DFT results

* anatase modification of TiO$_2$, (100) film, +2% epitaxial strain, Imma phase: r²SCAN+rVV10 (remark: not checked against measurements) total-energy difference (strained minus stress-free cell) 24.8 meV per formula unit, mean biaxial stress (negative if compressive) 5.5 GPa